First-principles data

Ga4O8Ti in C2/m
functional: r²SCAN
average on-site force constant of Ga: 323 N/m
average on-site force constant of Ti: 324 N/m
average on-site force constant of O: 251 N/m